DFT results

ordered CaOBr0.75Cl0.25 [Cm, no. 8] by r2SCAN+D4 (remark: doubtful: it includes the strain energy of another functional's geometry) → ΔH_mix relative to CaOCl (C2/m) and CaOBr (C2/m) 0.463 meV per atom